Calculations on Ti substituting for In (Ti_In) in a sheet of InSbSe3 (substitution level 1/4) with TPSS (remark: doubtful: it includes the strain energy of another functional's geometry) yield a substitutional energy of -1.25 eV.
Calculations on Bi substituting for Te (Bi_Te) (site 2 of 3) in trigonal Cd5ZnSe3Te3 [P3m1] (substitution level 1/9) with r2SCAN+D4 yield a substitutional energy of 2.19 eV.
Calculations on W substituting for In (W_In) in TiAl3-type Pd3In (substitution level 1/8) with HSE06 yield a substitutional energy of 2.55 eV.
With HSE06, we obtain for Sb substituting for Te (Sb_Te) (next to 3 Pb and 3 Sn) in triclinic MgPb3Sn2Te6 [P-1] (substitution level 1/18) a substitutional energy of 1.16 eV.